Computed values

With rSCAN, we obtain for cesium iron fluoride (CsFeF6) (R-3m) a hole eff. mass (directional harmonic avg.) of 5.095 m_0 and a maximum spin magnetic moment on a single atom of 2.462 μ_B.

With r²SCAN, we obtain for CoAu3In3Sn (Pmm2) (no spin) an electronic density of states near the Fermi level (within about 0.4 eV) of 0.545 states/eV per atom.